Computed values

When orthorhombic antipolar Hf0.5Zr0.5O2 (space group No. 61, Pbca) containing indium on 3.12% and tantalum on 3.12% of its cation sites (fully relaxed, single Hf15Zr15InTaO64 SQS) is calculated with r2SCAN+rVV10 (remark: not checked against measurements), the short lattice constant of the pseudocubic cell is 5.010 Å, the pseudocubic lattice parameter bpc, with apc ≤ bpc ≤ cpc is 5.065 Å and the longest pseudocubic lattice constant is 5.236 Å.

We ran a collision-limit estimate on r2SCAN-D4//PBE0-D3(BJ) on the gas-phase reaction Ca(Me-amd)2 → Ca(Me-amd) + Me-amd (Me-amd: N,N'-dimethylacetamidinato) (remark: not checked against measurements) and found that its upper limit of log10 k∞ (k∞ in s⁻¹) at 200 °C is -24.2, its upper limit of log10 k∞ (k∞ in s⁻¹) at 300 °C is -16.4 and its upper limit of log10 k∞ (k∞ in s⁻¹) at 400 °C is -11.0.

When the reaction O-H* + MoCl5 → O-MoCl4* + HCl at a full inhibitor layer of (dimethylamino)trimethylsilane (bound by SiMe3(NMe2) + H* → SiC3H9* + C2H7N; 2.8 per nm²), less one molecule per cell, on amorphous SiO2 surface with an OH density of 4.1 nm⁻² (simulation cell cross-section 1.45 nm²) is calculated with r2SCAN+rVV10 (remark: one patch of a glass that a learned potential made; the slab has a lower form), the H–Cl distance between the reacting atoms in the transition state is 1.47 Å, the Mo–O distance between the reacting atoms in the transition state is 1.99 Å, the O–H distance between the reacting atoms in the transition state is 1.31 Å and the Mo–Cl distance between the reacting atoms in the transition state is 2.63 Å.

We ran BEEF-vdW on rescaled rev-vdW-DF2 geometries on Sn in place of one Ir atom 1.8 Å below the Ir(100) surface (remark: the same calculation in rev-vdW-DF2 missed its lab check on pure metals; the real surface reconstructs, unlike this one) and found that its substitutional defect formation energy with chemical potentials from solid α-Sn and solid Ir is 0.61 eV and its segregation energy ΔE_seg referenced to a like site 3.8 Å beneath the surface (negative values favour this site) is -0.01 eV.

When an O atom (bonded to 3 In at 2.03 to 2.18 Å) in amorphous In-Ga-Zn oxide (In:Ga:Zn = 10:1:1) (defect-free, quenched sample 3) is calculated with r2SCAN with semicore states (remark: such values missed their lab check; a learned potential made the glass), the oxygen-17 quadrupolar coupling C_Q is 4.10 MHz.

When Cu2Lu (Imma) (r2SCAN-optimized geometry with lattice parameters a < b < c) is calculated with DFT-HSE06, the areal ballistic conductance for transport normal to the (111) plane is 0.729 ×10¹⁵ S/m².

When gaseous AlCl3(NH2Me) is calculated with PBE0-D3(BJ), the electric dipole moment is 6.37 D, the HOMO eigenvalue is -8.50 eV, the calculated E_LUMO − E_HOMO is 7.57 eV, the ZPVE is 192.7 kJ mol⁻¹, the S⦵(298 K) is 399 J/(mol K) and the ω of the strongest IR band (harmonic) is 566 cm⁻¹.

We ran DFT-HSE06 on interstitial O in amorphous In-Zn-O with an In/Zn atomic ratio of 2/1 (at a site where it rests at charge 0 as a peroxide ion, with O bonded to Zn at 2.03 Å, In at 2.18 Å, Zn at 2.44 Å, and O bonded to Zn at 2.09 Å, In at 2.28 Å, In at 2.56 Å, Fermi level at the conduction band minimum, against ½O2) (remark: a learned potential made the glass; not checked against measurements, and a related check on crystals missed; one site in one model) and found that its formation energy in charge state 0 is 0.66 eV and its formation energy in charge state -2 is -0.01 eV.

We ran HSE06 on r2SCAN+rVV10 geometries on Si-doped polar orthorhombic Hf0.5Zr0.5O2 (Pca2₁) with Si on 6.25% of cation sites ((111) film with εxx = εyy = -1% in the film plane, one Hf15Zr15Si2O64 SQS supercell, homogeneous reversal, former spacer layers carrying the polarization afterwards and former polar layers acting as spacers) (remark: another path to the same state is lower) and found that its calculated electronic band gap (at the transition state) is 6.12 eV.

When the aqueous cleavage of the Mo-O bond of MoO2(OH)-OMoO2OH (a cluster model of MoO3) by HCl (3 further explicit waters, etchant at 1 mol/L, its parts already together, a path on which the metal first binds the new group) is calculated with LC-ωPBE-D3(BJ)/SMD//B3LYP-D4 (remark: this method missed its lab check; the metal has fewer neighbors than in many solids, so may react far more easily than its film; the metal may hold too few waters; ωB97M-V's barriers on metals are below measured ones; forms with a further bridge, which can be much lower, were left out), the activation free energy at 25 °C (largest rise from the reactants or any earlier minimum) is 89.1 kJ mol⁻¹ and the decadic logarithm of the Eyring–Polanyi rate per bond in s⁻¹ at 25 °C with the pre-formed etchant complex at 1 mol dm⁻³ is -2.8.

When (2,4-dimethylpentadienyl)(ethylcyclopentadienyl)ruthenium adsorbed on a full inhibitor layer of acetic acid (bound by AcOH → C2H3O2* + ½ H2; 7.6 per nm²), less one molecule per cell, on bare Ru(0001) slab (1.57 nm² periodic slab, gas held at 10 Pa) is calculated with transition-state theory on r2SCAN+rVV10 (remark: not checked against measurements; with estimated vibrations), the log10 θ_mol,eq (fractional, non-reactive) at 250 °C is -10.3.

When off-center O on Rh's site in RhSi (P213) is calculated with PBEsol + defect scattering theory (remark: not checked against measurements; only the initial slope, as a whole at.% may add far less), the dilute-limit defect resistivity per at.% is 392 μΩ cm per at.%.